* ordered SrZr0.5Ti0.5O3 in I4/m, No. 87, (100) surface plane, 11.4 Å film: DFT (PBEsol) ionization potential 5.79 eV
* YNaO2 in R-3m, No. 166, (11-20) surface plane, 5.1 Å film: HSE06@PBE ionization potential 5.07 eV
* rock-salt RbF in Fm-3m, (001) surface, 17.2 Å film: DFT (r2SCAN) ionization potential 6.05 eV
* wurtzite CdTe, (10-10) surface plane, 12.1 Å film: DFT (PBE) ionization potential 5.31 eV [measured: CdTe (F-43m): ionisation energy = 5.8 eV]
* SnF2 in P41212, (001) surface, 8.5 Å film: DFT (PBEsol) ionization potential 5.95 eV
* Ga2TeSe in P3m1, sheet, 1 layer: PBE+D3(BJ) (remark: doubtful) ionization potential 5.44 eV
* AlBN2, silicon on the boron site in a sheet, 1 in 8: hybrid DFT (HSE06) ionization potential 3.63 eV
* ordered Cd0.6Zn0.4S0.6Se0.4 in R3m, No. 160, (11-20) surface plane, 6.1 Å film: DFT (PBEsol) ionization potential 5.80 eV
* vacancy-ordered double perovskite Rb2PdCl6 in Fm-3m, (111) surface, 17.1 Å film: HSEsol ionization potential 7.72 eV
* InAl5As6 in Cm, No. 8, (010) surface plane, 12.2 Å film: DFT (PBE) ionization potential 5.26 eV
* In2NP in P3m1, No. 156, (11-20) surface plane, 5.7 Å film: DFT (PBEsol) ionization potential 5.23 eV
* 4H-CdI2, free-standing 2D crystal, 1 layer: HSE06@PBE ionization potential 6.88 eV
* 2H-AlN, (11-20) surface plane, 4.7 Å film: AM05 ionization potential 5.43 eV [measured: AlN (P63mc): ionisation energy = 9.5 eV (air-exposed epitaxial film, unchanged after sputter and anneal, synchrotron ARUPS)]
* hexagonal La2O2S, (10-11) surface plane, 12.4 Å film: DFT (LDA) ionization potential 5.01 eV
* monoclinic Ga2S3 in Cc, No. 9, (010) surface plane, 9.6 Å film: DFT (PBEsol) ionization potential 6.22 eV
* lonsdaleite (C) in P63/mmc, No. 194, (10-11) surface plane, 8.7 Å film, hydrogen-capped: DFT (PBE) ionization potential 3.28 eV